Simulation summary

low-density a-InGaZnO4 model with ρ = 4.75 g·cm⁻³, O atom (bonded to 2 In and 1 Ga; 3.33 Å from the defect) at interstitial H (charge -1; as a hydroxyl; nearest metals Zn at 2.5 Å, In at 2.8 Å, Ga at 2.9 Å, In at 2.9 Å and Ga at 3.5 Å)
functional: LAK on r²SCAN geometries
remark: such values missed their lab check; a learned potential made the glass; it may ionize in a larger cell; metals trap two of the electrons, and in HSE06 such forms are almost never as stable as charge +1; includes a lasting rearrangement of the glass
¹⁷O quadrupole coupling C_Q (eQV_zz/h): 4.81 MHz

amorphous In-Ga-O with In:Ga = 1:2, O atom (bonded to 3 Ga at 1.84 to 1.88 Å), non-defective cell, melt-quench realization 1
functional: r²SCAN with semicore states
remark: such values missed their lab check; a learned potential made the glass
¹⁷O quadrupole coupling C_Q (eQV_zz/h): 6.07 MHz

amorphous In-Ga-Zn oxide (In:Ga:Zn = 1:2:1), O atom (bonded to 1 Ga and 2 Zn; 2.12 Å from the defect) at an O vacancy (charge +2; the missing O was bonded to 1 In and 2 Ga; nearest metals In at 1.8 Å, Ga at 2.1 Å, Ga at 2.9 Å, Zn at 3.2 Å and Ga at 3.3 Å)
functional: HSE06 on r²SCAN geometries
remark: such values missed their lab check; a learned potential made the glass
¹⁷O quadrupole coupling C_Q (eQV_zz/h): -2.44 MHz

amorphous Ga2O3 (a-Ga2O3), O atom (bonded to 3 Ga; 3.87 Å from the defect) at an O vacancy holding one H (charge -1; as H on metal; the missing O was bonded to 3 Ga; nearest metals Ga at 1.5 Å, Ga at 1.7 Å, Ga at 2.2 Å, Ga at 2.9 Å and Ga at 3.4 Å)
functional: HSE06 on r²SCAN geometries
remark: such values missed their lab check; a learned potential made the glass; metals trap two of the electrons, and in HSE06 such forms are almost never as stable as charge +1; includes a lasting rearrangement of the glass
¹⁷O quadrupole coupling C_Q (eQV_zz/h): 5.35 MHz

amorphous In-Ga-O with In:Ga = 1:1, O atom (bonded to 2 In and 2 Ga; 3.31 Å from the defect) at an O vacancy holding two H (charge 0; as two H on metals; the missing O was bonded to 1 In and 2 Ga; nearest metals Ga at 1.9 Å, Ga at 2.0 Å, In at 2.2 Å, In at 3.2 Å and Ga at 3.2 Å)
functional: HSE06 on r²SCAN geometries
remark: such values missed their lab check; a learned potential made the glass
¹⁷O quadrupole coupling C_Q (eQV_zz/h): -3.38 MHz

amorphous multicomponent oxide with In, Ga and Zn cations in a mole ratio of 2:1:1, O atom (bonded to 2 In and 2 Zn; 3.61 Å from the defect) at interstitial H (charge -1; as H on metal; nearest metals Zn at 1.7 Å, In at 1.9 Å, In at 2.6 Å, Zn at 2.7 Å and In at 3.0 Å)
functional: HSE06 on r²SCAN geometries
remark: such values missed their lab check; a learned potential made the glass; usually not the lowest form at this charge
¹⁷O quadrupole coupling C_Q (eQV_zz/h): 3.30 MHz

amorphous multicomponent oxide with In, Ga and Zn cations in a mole ratio of 5:1:6, O atom (bonded to 1 In, 1 Ga and 1 Zn; 2.79 Å from the defect) at an O vacancy (charge +2; the missing O was bonded to 1 In, 1 Ga and 2 Zn; nearest metals In at 2.2 Å, Zn at 2.6 Å, Zn at 2.8 Å, Ga at 2.9 Å and Zn at 3.0 Å)
functional: r2SCAN
remark: such values missed their lab check; a learned potential made the glass; the structure isn't a minimum in HSE06
¹⁷O quadrupole coupling C_Q (eQV_zz/h): 3.07 MHz
quadrupolar asymmetry parameter η_Q: 0.50